First-principles data

| Formula | Symmetry | System | Theory | Remark | Result |
|---|---|---|---|---|---|
| Ag2AlGaSe4 | I-4 | - | r²SCAN | - | volume 24.7 Å³/atom |
| Ta2OsIr2NiZn2 | C222 | P-4m2 ordering | r²SCAN | - | density of states within about 0.4 eV of the Fermi level 0.421 states/eV per atom |
| B4PAsSb2 | Amm2 | - | HSE06 | - | calculated band gap 1.29 eV |
| FeMn2S4 | C2/m | - | GGA-PBEsol | without LO-TO splitting | top optical phonon 434 cm-1 |